Simulation summary

| formula | symmetry | system | method | remark | result |
|---|---|---|---|---|---|
| Al4B4N7P | Pm | Si_B center (site 3 of 4), 12.5% Si-doped | r2SCAN | doubtful: the k-mesh, or the interpolation on it, may be too coarse | N(E) within ~0.4 eV of EF 0.022 states/eV per atom |
| ZrCoSi3 | Cmmm | - | MGGAC | - | N(E) within ~0.2 eV of EF 0.291 states/eV per atom |